Relaxed structures from a DFT study of the gas-phase abstraction Cu(hfac)(cod) + OH → Cu(cyclo[CH2CH2CHCHCH2CHCHCH])(hfac) + H2O; cod: 1,5-cyclooctadiene, hfac: hexafluoroacetylacetonate

They can include metastable forms and fragments. Learned potentials proposed many of the starting structures.

The products' complex (13 C, 1 Cu, 6 F, 14 H and 3 O atoms, doublet), relaxed in ωB97X-D3(BJ):
37
pbc="F F F"
Cu 0.659 0.159 -0.071
C 1.869 1.63 0.896
H 2.752 1.091 1.261
C 1.801 1.864 -0.498
H 2.656 1.507 -1.081
C 0.942 2.93 -1.158
H 1.493 3.324 -2.026
H 0.825 3.78 -0.472
C -0.432 2.449 -1.657
H -0.282 1.825 -2.553
H -1.028 3.318 -1.991
C -1.245 1.631 -0.678
H -1.935 0.915 -1.141
C -1.253 1.681 0.669
H -1.911 0.984 1.199
C -0.434 2.583 1.577
H -0.975 2.689 2.526
H -0.343 3.591 1.144
C 0.922 1.985 1.871
H -0.469 -0.645 2.722
H 1.129 1.701 2.906
O 0.135 -1.438 1.048
C -0.174 -2.552 0.552
C -0.213 -2.939 -0.79
H -0.511 -3.956 -1.028
C 0.12 -2.07 -1.851
O 0.486 -0.879 -1.803
C 0.027 -2.621 -3.298
F 1.215 -2.507 -3.913
F -0.873 -1.91 -3.998
F -0.341 -3.912 -3.352
C -0.538 -3.607 1.624
F -1.465 -3.111 2.467
F -1.025 -4.746 1.11
F 0.55 -3.915 2.351
O -0.847 -0.097 3.431
H -1.288 -0.733 4.006

The reactants' complex (13 C, 1 Cu, 6 F, 14 H and 3 O atoms, doublet), relaxed in ωB97X-D3(BJ):
37
pbc="F F F"
Cu 0.821 -0.421 0.894
C -0.595 1.76 0.753
H 0.324 2.315 0.528
C -1.157 1.08 -0.264
H -0.644 1.118 -1.233
C -2.456 0.308 -0.219
H -2.896 0.311 -1.229
H -3.173 0.843 0.418
C -2.335 -1.167 0.228
H -3.348 -1.548 0.448
H -1.966 -1.768 -0.614
C -1.448 -1.453 1.416
H -0.98 -2.446 1.42
C -1.235 -0.67 2.494
H -0.567 -1.049 3.272
C -1.862 0.68 2.75
H -2.895 0.685 2.376
H -1.933 0.822 3.839
C -1.069 1.876 2.181
H -1.681 2.79 2.284
H -0.175 2.021 2.804
O 0.499 -1.53 -0.691
C 1.006 -1.369 -1.831
C 1.976 -0.449 -2.231
H 2.305 -0.435 -3.266
C 2.577 0.421 -1.301
O 2.329 0.532 -0.083
C 3.688 1.381 -1.794
F 4.827 1.151 -1.126
F 3.943 1.252 -3.106
F 3.319 2.653 -1.57
C 0.416 -2.332 -2.887
F -0.894 -2.064 -3.056
F 1.011 -2.225 -4.085
F 0.528 -3.602 -2.479
O 1.444 0.044 2.539
H 2.295 0.485 2.419
